DFT results

Within DFT-r2SCAN, a (001)-oriented surface of Hf3CN2 in Immm, orthorhombic (4.8 Å thick film) is found to have a density of states within about 0.2 eV of the Fermi level of 0.470 states/eV per atom. A (001)-oriented surface of RhRu2 in C2/c, monoclinic (10.6 Å thick film) was studied in DFT-r2SCAN (remark: doubtful: it includes the strain energy of another functional's geometry), where its surface energy equals 2.62 J/m². Within DFT-r2SCAN, a (11-20)-oriented surface of ZnCdS2 in P3m1, trigonal (3.9 Å thick film) is found to have a surface energy of 0.35 J/m². Within PBE+D3(BJ), P substituting for Se (next to 3 Mo) in MoVS2Se2 in P3m1 (1 in 8) is found to have a lattice constant a of 3.216 Å, a lattice constant c of 11.95 Å, a mean distance from the doped site to its 3 nearest neighbours of 2.419 Å and a change in volume per atom of -1.906 %. An In-for-Mg substitution (In_{Mg}) in cubic perovskite MgCsF3 (25% In doping) was studied in revPBE+D3(BJ), where its net spin moment of the cell equals 1 μB and its largest spin moment on one atom equals 0.986 μB. Within DFT (LDA), a neutral missing Ge atom (v_{Ge}) (next to 4 Ge) in SnGe2 in P3m1, trigonal (Ge-rich case, periodic cell with 24 atoms) is found to have a formation energy of 1.59 eV. A neutral Si vacancy (site 3 of 4) in SnSi4C5 in Cm (30-atom cell) was studied in DFT-PBEsol (remark: doubtful: the moment doesn't fit the electron count, so bands are partly filled on this k-mesh), where its net spin moment of the cell equals 1.378 μB and its largest spin moment on one atom equals 0.288 μB. Within PBE0@PBE, a free-standing 2D crystal of Ge2NBr in Pmn21, orthorhombic (2L) is found to have a calculated band gap of 2.12 eV. Within r²SCAN+D3(BJ)-ATM, a vanadium-for-Ta substitution in W2TaSi6 in C2/m, monoclinic (substituted fraction x = 1/5) is found to have a density of states within about 0.4 eV of the Fermi level of 0.220 states/eV per atom. A (0001)-oriented surface of Hf3Sc in P63/mmc, hexagonal (5.0 Å thick film) was studied in revPBE, where its density of states within about 0.2 eV of the Fermi level equals 1.772 states/eV per atom. Within DFT-PBEsol, a (001)-oriented surface of beta-FeP4 (8.2 Å thick film) (remark: doubtful) is found to have a surface energy of 1.09 J/m². Within DFT (LDA), a Ge-for-Sn substitution (Ge_{Sn}) in zincblende SnSi (substituted fraction x = 1/16) (remark: doubtful: it includes the strain energy of another functional's geometry) is found to have a substitution energy of -0.10 eV.